DFT results

When a single Na adatom on θ-TaN(0001), with a full layer of NH in the places of the next N is calculated with transition-state theory on RPBE with rev-vdW-DF2's prefactor (remark: the same calculation in r2SCAN+rVV10 missed its lab check on barriers; an idealized termination), the surface-diffusion hop rate per path, lowest-barrier direction, 25 °C is 2.4e+08 s⁻¹, the surface-diffusion hop rate per path, lowest-barrier direction, 100 °C is 1.8e+09 s⁻¹, the surface-diffusion hop rate per path, lowest-barrier direction, 250 °C is 1.8e+10 s⁻¹ and the surface-diffusion hop rate per path, lowest-barrier direction, 400 °C is 6.4e+10 s⁻¹.
We ran transition-state theory on PBEsol on a Hf monomer on Pd(111) (remark: the same calculation in r2SCAN+rVV10 missed its lab check on barriers; only a scale, as the barrier is under 3 kT) and found that its surface-diffusion hop rate per path, lowest-barrier direction, 250 °C is 1.3e+11 s⁻¹ and its surface-diffusion hop rate per path, lowest-barrier direction, 400 °C is 2.5e+11 s⁻¹.
We ran transition-state theory on PBEsol with r²SCAN+rVV10's prefactor on a Cr monomer on Au(100) (remark: the same calculation in r2SCAN+rVV10 missed its lab check on barriers) and found that its surface-diffusion hop rate per path, lowest-barrier direction, 25 °C is 0.15 s⁻¹, its surface-diffusion hop rate per path, lowest-barrier direction, 100 °C is 77 s⁻¹, its surface-diffusion hop rate per path, lowest-barrier direction, 250 °C is 91000 s⁻¹ and its surface-diffusion hop rate per path, lowest-barrier direction, 400 °C is 4.6e+06 s⁻¹.
We ran transition-state theory on r²SCAN+rVV10 with PBEsol's prefactor on a single Ru adatom on one layer of pseudomorphic Ti on Ta(110) (remark: not checked against measurements; the added element's arrangement is assumed) and found that its surface-diffusion hop rate per path, lowest-barrier direction, 25 °C is 2100 s⁻¹, its surface-diffusion hop rate per path, lowest-barrier direction, 100 °C is 120000 s⁻¹, its surface-diffusion hop rate per path, lowest-barrier direction, 250 °C is 1.3e+07 s⁻¹ and its surface-diffusion hop rate per path, lowest-barrier direction, 400 °C is 1.7e+08 s⁻¹.
When an Al monomer on Os(0001) is calculated with transition-state theory on PBEsol with r²SCAN+rVV10's prefactor (remark: the same calculation in r2SCAN+rVV10 missed its lab check on barriers), the surface-diffusion hop rate per path, lowest-barrier direction, 25 °C is 3e+08 s⁻¹, the surface-diffusion hop rate per path, lowest-barrier direction, 100 °C is 2.1e+09 s⁻¹, the surface-diffusion hop rate per path, lowest-barrier direction, 250 °C is 1.9e+10 s⁻¹ and the surface-diffusion hop rate per path, lowest-barrier direction, 400 °C is 6.2e+10 s⁻¹.
When a single Ni adatom on graphene with its in-plane lattice constant expanded by 1.5% in both directions is calculated with transition-state theory on r²SCAN+rVV10 (remark: this method missed its lab check on barriers), the surface-diffusion hop rate per path, lowest-barrier direction, 25 °C is 3.8e+07 s⁻¹, the surface-diffusion hop rate per path, lowest-barrier direction, 100 °C is 3.9e+08 s⁻¹, the surface-diffusion hop rate per path, lowest-barrier direction, 250 °C is 5.5e+09 s⁻¹ and the surface-diffusion hop rate per path, lowest-barrier direction, 400 °C is 2.4e+10 s⁻¹.
We ran transition-state theory on HSE06//r²SCAN+rVV10 with r²SCAN+rVV10's prefactor on a single Au adatom on monolayer WSe2 under 3% of biaxial tension (remark: the same calculation in r2SCAN+rVV10 missed its lab check on barriers; only a scale, as the barrier is under 3 kT) and found that its surface-diffusion hop rate per path, lowest-barrier direction, 25 °C is 3.2e+11 s⁻¹, its surface-diffusion hop rate per path, lowest-barrier direction, 100 °C is 3.3e+11 s⁻¹, its surface-diffusion hop rate per path, lowest-barrier direction, 250 °C is 3.6e+11 s⁻¹ and its surface-diffusion hop rate per path, lowest-barrier direction, 400 °C is 3.7e+11 s⁻¹.
When a single Al adatom on monolayer WS2 under 1.5% of biaxial tension is calculated with transition-state theory on r²SCAN+rVV10 (remark: this method missed its lab check on barriers; may depend on the cell and k-mesh), the surface-diffusion hop rate per path, lowest-barrier direction, 25 °C is 3.4e+08 s⁻¹, the surface-diffusion hop rate per path, lowest-barrier direction, 100 °C is 2.5e+09 s⁻¹, the surface-diffusion hop rate per path, lowest-barrier direction, 250 °C is 2.4e+10 s⁻¹ and the surface-diffusion hop rate per path, lowest-barrier direction, 400 °C is 8.4e+10 s⁻¹.